DFT results

According to r²SCAN, tetragonal In₁₂Ga₄BiP₁₅ (space group P4̄m2, #115) has an energy above competing phases of 28 meV/atom.

According to r2SCAN+rVV10, tetragonal ordered AcTe₀.₅Se₀.₅ (space group I4₁/amd, #141) has a net moment of 0.00 μB/atom.

According to r²SCAN, a (011)-oriented surface of monoclinic Na₃BiO₄ (space group P2/c, #13) has a surface energy of 0.68 J/m2.

At the r²SCAN level, hexagonal Ac₆AsS₅ (space group P6₃/mmc, #194) shows an energy of formation of -2.19 eV/atom.

At the HSEsol level, tetragonal Mg₃(SO₄)₂(SeO₄) (space group I4₁/amd, #141) shows an energy of formation of -1.85 eV/atom.

At the r²SCAN level, the (031) surface of Sm4RhSn4 (space group Pnma) (remark: perhaps lowered by a distortion) shows a surface energy of 0.95 J/m2.

At the DD-RSH-CAM with spin-orbit coupling level, Na8HgTe4 (space group P4/mmm) shows a calculated excess of the least direct gap over the band gap by DD-RSH-CAM of 0.00 eV.

At the r²SCAN level, SrRh (space group I41/amd) shows a density of 5.80 g/cm³, an energy above competing phases of 8 meV/atom, a cohesive energy of 3.85 eV/atom and a states at Fermi level of 0.53 per eV per atom.

At the r2SCANh level, rhombohedral Ti₂TaP₆TeO₂₄ (space group R3, #146) shows a calculated band gap of 3.11 eV.

At the r²SCAN level, YPdAl (space group Pnma) shows a bulk modulus of 103 GPa.

According to HSE06, orthorhombic Mg₂CoN₂ (space group Cmme, #67) has a calculated band gap of 1.81 eV.

According to r²SCAN, cubic Na₃Li₃Nb₂F₁₂ (space group Ia3̄d, #230) (remark: the magnetic order is undecided) has a largest atomic moment of 1.03 μB, a magnetisation of 0.00 T and a lead of parallel spins over the best other order of 0.0 meV per magnetic atom.

At the r2SCAN+rVV10 level, trigonal SrTh₂SnBiSb (space group P3m1, #156) shows a mean energy of a set of vacancies of 3.01 eV.

According to r²SCAN, orthorhombic AuAl (space group Pnma, #62) has a volume of 17.3 Å³/atom.

At the r2SCAN+rVV10 level, monoclinic KGa₃Cl₈ (space group P2/c, #13) shows a bulk modulus of 16 GPa.

According to r2SCAN+rVV10, monoclinic Ba₂BeIn₂Se₆ (space group Cc, #9) has a volume of 29.9 Å³/atom.

At the r²SCAN level, orthorhombic Cs₁₀Mg₇Zn₃As₁₀ (space group C222, #21) shows a density of 4.48 g/cm³, an energy above competing phases of 10 meV/atom and a cohesive energy of 2.47 eV/atom.

At the r2SCAN+rVV10 level, rhombohedral MoB₂S₄ (space group R3, #146) shows a volume of 16.1 Å³/atom.

According to r²SCAN, interstitial H in orthorhombic BeSiN2 (space group Pna21) (remark: in a cell of 32 atoms) has a binding energy of one added H atom of -3.55 eV and a volume that one added H atom takes up of 2.5 Å³.

At the r²SCAN level, rhombohedral Ti₉C₈ (space group R3̄, #148) shows a net moment of 0.00 μB/atom.

According to r²SCAN, La4CuAu2As8 (space group P2) has a density of 7.60 g/cm³, an energy above competing phases of 30 meV/atom, a cohesive energy of 4.28 eV/atom and a states at Fermi level of 0.34 per eV per atom.

At the r²SCAN level, BaRuRhGe2 (space group I-4m2) shows a density of 7.64 g/cm³, an energy above competing phases of -7 meV/atom, a cohesive energy of 4.99 eV/atom and a states at Fermi level of 0.37 per eV per atom.

According to B3LYP, a neutral Vac_O center in monoclinic CaMnSiO₅ (space group C2/c, #15) (O-rich limit) has a defect formation energy of 1.62 eV.

At the r²SCAN level, monoclinic CaCu₅V₂O₁₂ (space group P2₁/m, #11) shows an energy of formation of -1.47 eV/atom.